{"formula": "reaction IrCl(CO)3(g) + 1/4 N2H4(g) → Ir(s) + 3 CO(g) + 1/4 N2(g) + HCl(g)", "xc": "RPBE//rev-vdW-DF2", "remark": "this method missed its lab check, putting depositions too far uphill", "electronic contribution to the reaction energy [eV]": 1.94, "free energy change of the reaction at 200 °C, 1 bar of each gas [eV]": -0.26, "free energy change of the reaction at 300 °C, 1 bar of each gas [eV]": -0.66, "free energy change of the reaction at 400 °C, 1 bar of each gas [eV]": -1.06}
{"formula": "InF3(01-12) surface", "case": "reaction In* + PMe3(g) → In(PMe3)* at a top In atom (originally bonded to 6 F), surface area of 1.17 nm² per cell", "xc": "HSE06-D3(BJ)//r2SCAN+rVV10", "remark": "not checked against measurements", "reaction energy of the ligand's uptake [eV]": -1.67}
{"formula": "TiSi2", "sg": "Fddd", "case": "interstitial Fe atom", "xc": "PBEsol on r2SCAN geometries", "remark": "not checked against measurements", "dissolution energy of Fe, referenced to bulk Fe [eV]": 1.30}
{"formula": "amorphous In-Ga-Zn oxide (In:Ga:Zn = 3:1:2)", "case": "O atom (neighbours Ga at 1.85 Å (which has 4 O), In at 2.08 Å (5 O), In at 2.10 Å (6 O); 2.51 Å from the defect) at interstitial H (charge -1; as H on metal; nearest metals In at 1.8 Å, In at 2.1 Å, Zn at 2.6 Å, Ga at 3.1 Å and In at 3.2 Å)", "xc": "r2SCAN", "remark": "not checked against measurements; a learned potential made the glass; usually not the lowest form at this charge; without the cell's charged background, about 0.2 eV higher per unit of positive charge; with the core hole its sign may differ", "initial-state O 1s core-level shift (CLS) from the mean O binding energy in the defect-free film [eV]": -0.45, "O 1s binding energy shift in the initial-state approximation, relative to the same atom without the defect [eV]": -0.41}
{"formula": "Si(111) with a full layer of H, one on each top Si atom", "case": "etch step (*Si)GeI3 + I2(g) → *SiI + GeI4(g) (I2 breaking the last Ge-Si back bond), surface area of 1.15 nm² per cell", "xc": "RPBE//r2SCAN+rVV10", "remark": "not checked against measurements; crowded by its periodic images", "adsorption energy of the reactant in the initial state, negative when bound [eV]": 0.14}
{"formula": "gas-phase dissociative electron attachment e⁻ + YCl2(OiPr) → YCl(OiPr) + Cl⁻", "xc": "ωB97M-V//ωB97X-D3(BJ)", "remark": "not checked against measurements", "thermodynamic threshold (T = 0 K) [eV]": 1.78}
{"formula": "In-doped wurtzite AlN with In on 33.3% of cation sites", "case": "(0001) film, 0% epitaxial strain, one Al32In16N48 SQS supercell", "xc": "r2SCAN", "remark": "not checked against measurements", "low-frequency dielectric constant for E ⊥ c, clamped cell": 9.13, "static k value along c at fixed strain": 10.49}
{"formula": "a 5-layer stack of MoS2 in AbA CaC BcB AbA BaB stacking", "case": "sites lettered from the bottom, anions in capitals", "xc": "rev-vdW-DF2", "remark": "not checked against measurements", "E_v vs. top-surface vacuum level [eV]": -5.433, "E_CBM − E_vac (top side) [eV]": -4.544}
{"formula": "non-crystalline Si3N4 with 4.3 surface NH2 and 4.3 surface NH per square nanometer", "case": "TiI4 adsorbed, A = 1.16 nm² per cell", "xc": "rev-vdW-DF2//r2SCAN+rVV10", "remark": "not checked against measurements; one patch of a glass that a learned potential made; the slab has a lower form", "energy change on adsorption of the intact molecule (negative if bound) [eV]": -1.11}
{"formula": "monoclinic HfO2", "sg": "P21/c", "case": "C on O's site, on the O site with 3 Hf neighbours at a mean 2.08 Å, net spin 0 μB at charge +6 and 1 μB at charge +5", "xc": "r2SCAN", "remark": "it has rearranged away from the named sites; one charge is never the lowest (negative U); an unsure charge correction", "generalised configuration coordinate offset ΔQ between the +6 and +5 charge states [amu^½ Å]": 3.28, "largest atomic displacement between the +6 and +5 charge states [Å]": 0.26}
{"formula": "α-quartz SiO2", "case": "complex of P at the Si position and C at the Si position, charge 0, spin 1/2, about C1 symmetry, nucleus: O with 2 Si at 1.60 Å, 2.89 Å from the atom with the most spin", "xc": "HSE06", "remark": "this charge is never the stable one", "isotropic hyperfine parameter a for ¹⁷O [MHz]": -20.5, "¹⁷O anisotropic HFCC A_aniso (A∥ = A_iso + 2A_aniso) [MHz]": -2.71, "¹⁷O C_Q [MHz]": -5.54, "electric field gradient asymmetry parameter": 0.12, "∫(ρ↑ − ρ↓) dV over the atom's Voronoi cell [electrons]": 0.027, "local s-channel spin population (PAW-sphere projection) [electrons]": 0.002}
{"formula": "a Si dangling bond (backed by three Si) near the interface of Al2O3 on Si(001)", "case": "0.5 Å into the Si from interface 2, the lower (001) face of Si against Al2O3, total charge 0, reaction: Si• + HF → Si-F + H", "xc": "RPBE", "remark": "one path at one site in one model; the released atom ends up bonded, not free; an end point may not be fully relaxed; more than one step, with one saddle converged; not checked against measurements", "ΔE_TS vs. DB⁰ + HF(g) [eV]": 0.33}